When BeGeP$_2$ (No. 122) is calculated with r²SCAN, the calculated density is 3.40 g cm⁻³, the energy relative to the most stable decomposition products is -40 meV atom⁻¹ and the cohesive energy per atom is 3.95 eV per atom.

When Ta3N5 (Cmcm) is calculated with r²SCAN+rVV10, the calculated density is 10.00 g cm⁻³, the energy relative to the most stable decomposition products is -71 meV atom⁻¹ and the cohesive energy per atom is 7.44 eV per atom. Experiment gives it a density of 9.85 g/cm³.

We ran r²SCAN on the Rh-Pt compound Rh$_3$Pt (No. 139) and found that its calculated density is 14.83 g cm⁻³, its energy relative to the most stable decomposition products is -1 meV atom⁻¹, its cohesive energy per atom is 5.50 eV per atom and its total DOS at the Fermi energy is 1.42 per eV per atom.

We ran r²SCAN on Bi$_2$Si$_3$O$_9$ (No. 176) and found that its calculated density is 5.56 g cm⁻³, its energy relative to the most stable decomposition products is 3 meV atom⁻¹ and its cohesive energy per atom is 5.60 eV per atom.